Simulation summary

Task: estimate the MACE-MPA-0 (machine-learned potential) result for MgPd5As in P4/mmm.
Answer: volume 16.1 Å3/atom

Task: estimate the SevenNet-l3i5 (machine-learned potential) result for LaYGe₂ in Amm2, orthorhombic.
Answer: shear modulus (VRH average) 27.33 GPa, Hill Young's modulus EH 72.19 GPa, νH 0.321, polycrystalline longitudinal sound velocity 4.107 km/s, speed of sound (shear waves, polycrystal) 2.110 km/s and Debye characteristic temperature from elastic data 239.9 K

Task: estimate the PET-OMat-S (machine-learned potential) result for LaNi₂Ge in R3̄m, rhombohedral.
Answer: stiffness matrix element C44 17.47 GPa, νH 0.348, polycrystalline longitudinal sound velocity 4.206 km/s, speed of sound (shear waves, polycrystal) 2.028 km/s and Debye characteristic temperature from elastic data 258.2 K

Q: What does r²SCAN give for Pb₃Ge₁₁ in R3m, rhombohedral?
A: The formation enthalpy is 0.16 eV per atom.